First-principles data

At the DFT-r2SCAN level, an ordered alloy with Sc substituting for 1 of 8 Al atoms in AlN (P6$_3$mc, no. 186) (wurtzite structure, neutral Al7ScN8 cell of symmetry P3m1, in shear on (10-10) along [-12-10], other stresses relaxed) shows a strain normal to the plane (at 1.4% shear strain) of 0.0 %, a strain normal to the plane (at 3.5% shear strain) of 0.1 %, a strain normal to the plane (at 7% shear strain) of 0.5 %, a strain normal to the plane (at 10.5% shear strain) of 1.1 %, a strain normal to the plane (at 14% shear strain) of 1.7 % and a strain normal to the plane (at 17.5% shear strain) of 2.4 %.

At the DFT-r2SCAN level, InP (F-43m) (in biaxial tension in (110), equal strains in the plane, free along its normal) shows a strain normal to the plane (at 0.8% biaxial strain) of -0.5 %, a strain normal to the plane (at 2% biaxial strain) of -1.3 %, a strain normal to the plane (at 4% biaxial strain) of -2.3 %, a strain normal to the plane (at 6% biaxial strain) of -3.1 %, a strain normal to the plane (at 8% biaxial strain) of -3.8 % and a strain normal to the plane (at 10% biaxial strain) of -4.3 %.

According to DFT-r2SCAN, an ordered alloy with Ti substituting for 1 of 16 Si atoms in Si (Fd-3m, no. 227) (neutral Si15Ti cell of symmetry F-43m, in shear on (111) along [11-2], other stresses relaxed) has a strain normal to the plane (at 19.2% shear strain) of 0.0 %, a strain normal to the plane (at 20.1% shear strain) of 0.0 % and a strain normal to the plane (at 20.6% shear strain) of 0.0 %.

According to DFT-r2SCAN, C (Fd-3m) (in shear on (110) along [1-10], other stresses relaxed) has a strain normal to the plane (at 1.4% shear strain) of 0.0 %, a strain normal to the plane (at 3.5% shear strain) of 0.0 %, a strain normal to the plane (at 7% shear strain) of 0.0 %, a strain normal to the plane (at 10.5% shear strain) of -0.1 %, a strain normal to the plane (at 14% shear strain) of -0.1 % and a strain normal to the plane (at 17.5% shear strain) of -0.2 %.

According to DFT-r2SCAN, Au (Fm-3m, no. 225) (in shear on (110) along [1-10], other stresses relaxed) has a strain normal to the plane (at 17.5% shear strain) of -3.1 %, a strain normal to the plane (at 21% shear strain) of -4.2 % and a strain normal to the plane (at 24.5% shear strain) of -5.3 %.

According to DFT-r2SCAN, Ag (Fm-3m, no. 225) (in shear on (001) along [100], other stresses relaxed) has a strain normal to the plane (at 12.2% shear strain) of 4.1 % and a strain normal to the plane (at 14% shear strain) of 5.4 %.

At the DFT-r2SCAN level, GaN (P6$_3$mc, no. 186) (wurtzite structure, in shear on (10-10) along [-12-10], other stresses relaxed) shows a strain normal to the plane (at 21% shear strain) of 2.5 %, a strain normal to the plane (at 24.5% shear strain) of 3.1 %, a strain normal to the plane (at 28% shear strain) of 3.7 % and a strain normal to the plane (at 31.5% shear strain) of 4.1 %.

According to DFT-r2SCAN, NiSi (Pnma) (MnP-type structure, axes b < a < c, in biaxial tension in (001), equal strains in the plane, free along its normal) has a strain normal to the plane (at 0.8% biaxial strain) of -0.7 %, a strain normal to the plane (at 2% biaxial strain) of -1.9 %, a strain normal to the plane (at 4% biaxial strain) of -4.0 %, a strain normal to the plane (at 6% biaxial strain) of -6.6 %, a strain normal to the plane (at 8% biaxial strain) of -9.4 % and a strain normal to the plane (at 9% biaxial strain) of -10.6 %.